InAl2P2Sb (space group Imm2) by HSE06 -> formation energy from the elements -0.43 eV/atom
Li2AgAsSe4 (space group I-42m) by WC (remark: doubtful: it includes the strain energy of another functional's geometry) -> formation energy from the elements -0.46 eV/atom
Hf2PdCu2 (space group P4/mbm) by r2SCAN -> formation energy from the elements -0.33 eV/atom
Ba4Sr2N3H3 (space group C2/m) by PET-OMAD-S (machine-learned potential) -> formation energy from the elements -0.60 eV/atom
Cr12PdRh3 (space group Fm-3) by PET-OMat-S (machine-learned potential) -> formation energy from the elements 0.10 eV/atom
B5PAs2Sb2 (space group Imm2) by MS-PBEl (remark: doubtful: it includes the strain energy of another functional's geometry) -> formation energy from the elements 0.10 eV/atom
ordered In0.8Ga0.2As0.4Sb0.6 (space group Imm2) by r2SCAN -> formation energy from the elements -0.26 eV/atom
Mo3Te2Se4 (space group Cm) by r²SCAN+D3(BJ) -> formation energy from the elements -0.59 eV/atom
In2GaP3 (space group Cm) by LDA -> formation energy from the elements -0.26 eV/atom
Zr4FeAg (space group P4/mcc) by HSE06 (remark: doubtful: it includes the strain energy of another functional's geometry) -> formation energy from the elements 0.15 eV/atom
Ga2AlAsTe3 (space group Cm) by HSE06 -> formation energy from the elements -0.46 eV/atom
MnNi2Zn (space group I4/mmm) by PET-OMat-S (machine-learned potential) -> formation energy from the elements -0.20 eV/atom
ordered Fe2Co3Al0.5Ga0.5 (space group C2/m) by r2SCAN -> formation energy from the elements -0.29 eV/atom
In2Te (space group C2/m) by MACE-MPA-0 (machine-learned potential) -> formation energy from the elements -0.18 eV/atom; vs measured: In2Te (orthorhombic, Pnnm): formation enthalpy = -79.9 kJ/mol (298 K)
RuPt2O6 (space group P-31m) by optB88-vdW -> formation energy from the elements -0.80 eV/atom
ZrTa2C (space group Cmmm) by LDA (remark: doubtful: it includes the strain energy of another functional's geometry) -> formation energy from the elements -0.43 eV/atom
Cr4N (space group Fdd2) by r2SCAN -> formation energy from the elements 0.07 eV/atom
KAgF3 (space group Pm-3m) by WC (remark: doubtful: it includes the strain energy of another functional's geometry) -> formation energy from the elements -1.85 eV/atom
Pt8Si (space group I4/mmm) by PET-MAD-S 1.6 (machine-learned potential) -> formation energy from the elements -0.14 eV/atom
Zr4Pt2Pd2Al3Ga (space group Imm2) by r2SCAN -> formation energy from the elements -0.89 eV/atom
HfZrTi6Pd8In4Sb4 (space group C2) by MACE-MPA-0+D3(BJ) (machine-learned potential) -> formation energy from the elements -0.51 eV/atom
full-Heusler ScPd2Pb by OFR2 -> formation energy from the elements -0.67 eV/atom
LaNiAl4Ge2 (space group R-3m) by r2SCAN -> formation energy from the elements -0.57 eV/atom
Ti2Rh3Cu (space group P-3m1) by SOGGA (remark: doubtful: it includes the strain energy of another functional's geometry) -> formation energy from the elements -0.65 eV/atom